First-principles data

* LiBaInAs2 (I-4m2): HSE06 hybrid DFT calculated smallest valence-to-conduction band separation at the same k-point 0.95 eV
* orthorhombic MnSb2 (#24): HSE06 hybrid DFT calculated smallest valence-to-conduction band separation at the same k-point 0.84 eV
* YbBe2N2 (Fddd): DFT (PBE) calculated smallest valence-to-conduction band separation at the same k-point 0.19 eV
* rhombohedral ordered Cs0.5Na0.5Cl (#166): r²SCAN+rVV10 calculated smallest valence-to-conduction band separation at the same k-point 5.24 eV
* Ca2GeICl4 (P-3m1): HSE06 hybrid DFT calculated smallest valence-to-conduction band separation at the same k-point 0.29 eV
* orthorhombic Na2CoO2 (#62): r2SCAN meta-GGA calculated smallest valence-to-conduction band separation at the same k-point 1.75 eV
* orthorhombic AlOF (#59): r²SCAN+D4 calculated smallest valence-to-conduction band separation at the same k-point 6.68 eV
* rhombohedral MgAl2TiO6 (#146): HSE06 hybrid DFT calculated smallest valence-to-conduction band separation at the same k-point 5.34 eV